tetrataenite (NiFe), +2% biaxial strain in the (001) plane, other dimensions held
functional: EAM (force field)
strain-induced change in total energy: 16.04 meV atom⁻¹
mean in-plane stress (negative in compression): 11.50 GPa

ZrSi2N4 (space group Pm), -1% uniaxial strain along [100]
functional: DFT (PBE)
strain-induced change in total energy: 0.486 meV atom⁻¹
stress along the uniaxial loading direction (positive for tension): -1.225 GPa

AlGa₂InO₆ (space group No. 146), -1.5% biaxial strain in the (0001) plane
functional: DFT (PBE)
strain-induced change in total energy: 6.681 meV atom⁻¹
mean in-plane stress (negative in compression): -6.654 GPa

Sn2S3Se (space group Ima2), +2% biaxial strain in the (001) plane, other dimensions held
functional: SevenNet-0 (machine-learned potential)
strain-induced change in total energy: 4.340 meV atom⁻¹
mean in-plane stress (negative in compression): 1.323 GPa

NiCrO₄ (nickel chromate) (space group No. 63), +0.5% uniaxial strain along [100]
functional: CHGNet 0.3.0 (machine-learned potential)
strain-induced change in total energy: 0.088 meV atom⁻¹
stress along the uniaxial loading direction (positive for tension): 0.479 GPa

Ga₄SnSe₇ (space group No. 7), -0.5% uniaxial strain along [001]
functional: r2SCAN meta-GGA
strain-induced change in total energy: 0.163 meV atom⁻¹
stress along the uniaxial loading direction (positive for tension): -0.303 GPa

HgCd₅Se₃Te₃ (space group No. 8), +1% uniaxial strain along [100]
functional: r2SCAN meta-GGA
strain-induced change in total energy: 0.367 meV atom⁻¹
stress along the uniaxial loading direction (positive for tension): 0.407 GPa

double perovskite TiLa₂MgO₆, +1.5% shear strain between [010] and [100]
functional: DFT-LDA
strain-induced change in total energy: 0.743 meV atom⁻¹
shear stress τ: 1.343 GPa

Ti3NiSi4 (space group Pm), +2.25% biaxial strain in the (001) plane
functional: PET-MAD-S 1.6 (machine-learned potential)
strain-induced change in total energy: 8.564 meV atom⁻¹
mean in-plane stress (negative in compression): 3.845 GPa

argutite (germanium dioxide), +2% biaxial strain in the (001) plane, other dimensions held
functional: CHGNet 0.3.0 (machine-learned potential)
strain-induced change in total energy: 7.974 meV atom⁻¹
mean in-plane stress (negative in compression): 5.916 GPa

D022 Pd₃V (space group No. 139), +2.4% biaxial strain in the (001) plane, other dimensions held
functional: MEAM (force field)
strain-induced change in total energy: 21.27 meV atom⁻¹
mean in-plane stress (negative in compression): 9.203 GPa

GaInN₂ (space group No. 26), -1.5% uniaxial strain along [010]
functional: PET-MAD-S 1.6 (machine-learned potential)
strain-induced change in total energy: 2.057 meV atom⁻¹
stress along the uniaxial loading direction (positive for tension): -3.265 GPa

4H-Ge (space group P63/mmc), +1.5% biaxial strain in the (0001) plane
functional: Tersoff (force field)
strain-induced change in total energy: 5.700 meV atom⁻¹
mean in-plane stress (negative in compression): 2.617 GPa

Ta₂BaLi₂O₇ (space group No. 139), -1.5% uniaxial strain along [110]
functional: DFT (PBEsol)
strain-induced change in total energy: 2.181 meV atom⁻¹
stress along the uniaxial loading direction (positive for tension): -3.764 GPa

In₄Te₂SeS (space group No. 8), -0.75% biaxial strain in the (100) plane
functional: PET-OMat-S (machine-learned potential)
strain-induced change in total energy: 0.522 meV atom⁻¹
mean in-plane stress (negative in compression): -0.362 GPa

MoSSe, sheet, +1% biaxial strain in its plane
functional: SevenNet-0 (machine-learned potential)
strain-induced change in total energy: 2.673 meV atom⁻¹
average in-plane stress (tensile positive): 1.365 N/m

27R-silicon carbide (space group No. 160), +1% uniaxial strain along [1-100]
functional: DFT (PBEsol)
strain-induced change in total energy: 1.470 meV atom⁻¹
stress along the uniaxial loading direction (positive for tension): 4.608 GPa

osbornite (titanium nitride), -0.8% uniaxial strain along [111]
functional: PET-OMAD-S (machine-learned potential)
strain-induced change in total energy: 0.625 meV atom⁻¹
stress along the uniaxial loading direction (positive for tension): -2.693 GPa

ZrTiO₄ (zirconium titanate) (space group No. 51), -4.5% biaxial strain in the (001) plane
functional: PET-MAD-S 1.6 (machine-learned potential)
strain-induced change in total energy: 43.15 meV atom⁻¹
mean in-plane stress (negative in compression): -11.97 GPa

MgCdSSe (space group No. 156), -0.75% biaxial strain in the (0001) plane
functional: revTPSS
strain-induced change in total energy: 0.779 meV atom⁻¹
mean in-plane stress (negative in compression): -0.590 GPa

In₃Au₂Sb (space group No. 160), -2.25% biaxial strain in the (0001) plane
functional: DFT (PBEsol)
remark: doubtful
strain-induced change in total energy: 5.188 meV atom⁻¹

LuYAl2O6 (space group R32), +0.5% biaxial strain in the (10-10) plane
functional: DFT (PBEsol)
remark: doubtful: the cells may differ in a second way, such as a distortion that only some of them made, so their differences needn't come from the stated change
strain-induced change in total energy: 0.060 meV atom⁻¹
mean in-plane stress (negative in compression): 1.181 GPa

MoSe₂ (molybdenum diselenide), sheet, +1% biaxial strain in its plane
functional: MACE-MPA-0+D3(BJ) (machine-learned potential)
strain-induced change in total energy: 2.537 meV atom⁻¹
average in-plane stress (tensile positive): 1.259 N/m

cubic strontium titanate (space group No. 221), -1.2% uniaxial strain along [111]
functional: PET-OMat-S (machine-learned potential)
strain-induced change in total energy: 1.456 meV atom⁻¹
stress along the uniaxial loading direction (positive for tension): -3.231 GPa